DFT results

r2SCAN+rVV10 gives a (100)-oriented orthorhombic antiperovskite Ba3GeO surface (terminated by 2 Ba over Ge) a surface energy σ of 0.58 J/m². r2SCAN predicts that a (021)-oriented B33 ZrNi surface (terminated by Ni over Zr) has a mean in-plane tensile surface stress of 0.7 N/m. r2SCAN+U gives a (010)-oriented SrAg2NiF6 surface in P21/c (terminated by F over F and AgF) a site-projected magnetic moment of the outermost Ni atoms of 1.71 μ_B. r2SCAN predicts that the (001) facet of AgInP2O7 (silver indium diphosphate) in P21/c (terminated by half a layer of In over Ag, O, 2 O, 2 O, O, O, P, P, P, P, O, O, 2 O, 2 O, O, Ag, 2 In and Ag) has a surface energy σ of 1.07 J/m². r2SCAN+rVV10 predicts that a neutral thallium vacancy defect in TlEuS2 in R-3m (Tl-rich) has an E_f (unrelaxed) of 2.11 eV and a change in total magnetization of 0.0 μ_B. r2SCAN with HSE06 band edges gives substitutional lithium on the zinc site in Zn3InGaO6 in R3m (site 3a at 0 0 0.12) a free-to-bound emission linewidth at 300 K (electron capture in charge state 0) of 0.54 eV. HSE06 gives a statistically disordered mixed crystal of Cu0.375Ag0.625AlTe2 in I-42d an Ec(k) − E_VBM at zone-boundary k = (0.5, 0.5, 0) of 2.49 eV. r2SCAN+rVV10 with HSE06 band edges predicts that an interstitial lithium atom in anti-CdCl2-type cesium monoxide (in the growth that favours it most) has a charge-state +1 formation energy (EF at the VB maximum) of -0.99 eV and a charge-state 0 formation energy (EF at the VB maximum) of 1.23 eV.